Zn2GeSiP4 in I-4, Li on Zn's site, site 2c at 0 0.5 0.25
functional: DD-RSH-CAM
transition level ε(0/-) measured from the VBM: 0.04 eV
transition level ε(0/-) measured down from the CBM: 1.92 eV

ZnAu₂F₈ in P2₁/c, S_F center, reduced coordinates (0.44, 0.7, 0.28), position 4e
functional: hybrid DFT (HSE06)
transition level ε(+/0) measured from the VBM: 1.65 eV
transition level ε(+/0) measured down from the CBM: 2.27 eV
transition level ε(0/-) measured from the VBM: 3.32 eV
transition level ε(0/-) measured down from the CBM: 0.60 eV

Dy₂OS₂ in Pnma, O_S center, 4c site (0.4, 0.25, 0.01)
functional: hybrid DFT (HSE06)
remark: 4f levels left out
transition level ε(+/0) measured from the VBM: 0.00 eV
transition level ε(+/0) measured down from the CBM: 3.13 eV

AgScS2 in P-3m1, Ag on Sc's site
functional: r2SCAN with HSE06 band edges
remark: further charges may be stable
transition level ε(-/2-) measured from the VBM: 0.79 eV
transition level ε(-/2-) measured down from the CBM: 1.14 eV

GeIrSe in P21, F on Se's site, site 2a at 0.34 0.26 0.94
functional: hybrid DFT (HSE06)
transition level ε(+/0) measured from the VBM: 0.53 eV
transition level ε(+/0) measured down from the CBM: 0.82 eV
transition level ε(0/-) measured from the VBM: 0.63 eV
transition level ε(0/-) measured down from the CBM: 0.72 eV

BaHf(BO₃)₂ in R3̄c, Oᵢ center
functional: hybrid DFT (HSE06)
transition level ε(+/0) measured from the VBM: 0.40 eV
transition level ε(+/0) measured down from the CBM: 6.20 eV
transition level ε(0/2-) measured from the VBM: 2.27 eV
transition level ε(0/2-) measured down from the CBM: 4.32 eV

chalcopyrite InGaP2 in I-42d, Mg on Ga's site
functional: r2SCAN with HSE06 band edges
transition level ε(0/-) measured from the VBM: 0.04 eV
transition level ε(0/-) measured down from the CBM: 1.93 eV

ScAlO3 perovskite in Pnma, interstitial Al
functional: hybrid DFT (HSE06)
remark: further charges may be stable
transition level ε(3+/2+) measured from the VBM: 4.77 eV
transition level ε(3+/2+) measured down from the CBM: 1.81 eV
transition level ε(2+/+) measured from the VBM: 5.72 eV
transition level ε(2+/+) measured down from the CBM: 0.85 eV

Y3GaS6 in Cmc21, Ga vacancy
functional: hybrid DFT (HSE06)
transition level ε(3+/+) measured from the VBM: 0.51 eV
transition level ε(3+/+) measured down from the CBM: 2.59 eV
transition level ε(+/-) measured from the VBM: 1.31 eV
transition level ε(+/-) measured down from the CBM: 1.79 eV
transition level ε(-/3-) measured from the VBM: 1.64 eV
transition level ε(-/3-) measured down from the CBM: 1.45 eV

AgZn₃InS₅ in P1, V_In center, 1a site at (0.5, 0.74, 0.2)
functional: hybrid DFT (HSE06)
remark: further charges may be stable
transition level ε(+/-) measured from the VBM: 0.97 eV
transition level ε(+/-) measured down from the CBM: 1.44 eV
transition level ε(-/3-) measured from the VBM: 1.72 eV
transition level ε(-/3-) measured down from the CBM: 0.69 eV

α-boron in R3̄m, Si_B center, Wyckoff position 18h (0.14, 0.86, 0.14)
functional: hybrid DFT (HSE06)
transition level ε(+/0) measured from the VBM: 1.15 eV
transition level ε(+/0) measured down from the CBM: 0.95 eV
transition level ε(0/-) measured from the VBM: 1.68 eV
transition level ε(0/-) measured down from the CBM: 0.42 eV

HgBeSe2 in Pna21, interstitial Hg
functional: r2SCAN with HSE06 band edges
transition level ε(0/-) measured from the VBM: 1.84 eV
transition level ε(0/-) measured down from the CBM: 0.08 eV

IGZO in P2/m, V_Ga-V_O complex, ordered alloy phase
functional: DFT (r2SCAN)
remark: the host may rearrange around v_Ga–v_O(+2); a lower state of v_Ga–v_O(+2) may be missing
transition level ε(2+/0) measured from the VBM: -0.16 eV

ordered Ga₀.₅Al₀.₅F₃ in R3̄, O_F center
functional: hybrid DFT (HSE06)
transition level ε(+/0) measured from the VBM: 1.91 eV
transition level ε(+/0) measured down from the CBM: 7.01 eV
transition level ε(0/-) measured from the VBM: 4.98 eV
transition level ε(0/-) measured down from the CBM: 3.94 eV

K₂SrP₄O₁₂ in I4̄, V_O center, on the 8g position, fractional coordinates 0.19, 0.75, 0.34
functional: DD-RSH-CAM
remark: further charges may be stable
transition level ε(2+/0) measured from the VBM: 4.76 eV
transition level ε(2+/0) measured down from the CBM: 5.95 eV

CaZn₃O₄ in Cm, Ni_Zn center, 2a site at (0.24, 0, 0.89)
functional: hybrid DFT (HSE06)
transition level ε(+/0) measured from the VBM: 1.13 eV
transition level ε(+/0) measured down from the CBM: 1.89 eV